Calculated properties

Ta4Co3Au2 (I4/mcm), (100) facet by DFT (r2SCAN) => work function φ 4.07 eV
CaPrGe3 (Cmcm), (131) facet by DFT (r2SCAN) => work function φ 3.64 eV
Heusler Cu2HfAl (Fm-3m), (221) surface by DFT (r2SCAN) => work function φ 3.86 eV
Ni3SnN (Pm-3m), (210) facet, spin polarization neglected by DFT (r2SCAN) => work function φ 4.53 eV